Calculated properties

PBEsol+SOC run on Ru7Co in Fm-3m finished: density of states within about 0.2 eV of the Fermi level = 1.079 states/eV per atom
DFT (PBEsol) run on PtSbS in P2_13, at 4 GPa finished: reflectance at 589 nm = 41.38 %, refractive index at 589 nm = 3.632, extinction coefficient at 589 nm = 1.824, refractive index at 193 nm = 1.879, extinction coefficient at 193 nm = 2.206
HSEsol run on La3Pt2AuIn3 in P-62m finished: calculated band gap = 0.00 eV
rev-vdW-DF2 run on W2CrTe4Se2 in P3m1, ferromagnetic (10-10) sheets with alternating magnetization finished: magnetic moment = 0.00 μB per atom
r2SCAN meta-GGA run on ScCo2C in P6_222, -1.2% uniaxial strain parallel to [1-100] finished: volume = 11.2 Å³ per atom
DFT-LDA run on ordered ScRh2Sn0.5Ge0.5 in P4/nmm (remark: doubtful: it includes the strain energy of another functional's geometry) finished: formation energy = -0.92 eV per atom
r2SCAN meta-GGA run on RhAuCu4 in Pmmm, ε_biax = -3% in the (001) plane (remark: doubtful) finished: energy relative to the unstrained cell = 11.29 meV/atom
DD-r²SCANH run on CH7B3O in P-1 finished: calculated band gap = 7.91 eV
DFT (PBEsol) run on Au3Cu in P2_1/m finished: formation energy = -0.02 eV per atom; vs expt.: Au3Cu (phase not stated): formation enthalpy -16.1 kJ/mol, or -0.0417 eV/atom (298 K)
PET-OMat-S (machine-learned potential) run on TiRu3 in Imm2 (remark: without LO-TO splitting) finished: highest zone-center phonon = 220 cm⁻¹
DFT (PBEsol) run on Zn3Sn3S4Se2 in C2/m finished: volume = 20.5 Å³ per atom
DFT (PBEsol) run on Ba2FeNbO6 in P4/mmm, P4/mmm starting geometry finished: magnetic moment = 0.38 μB per atom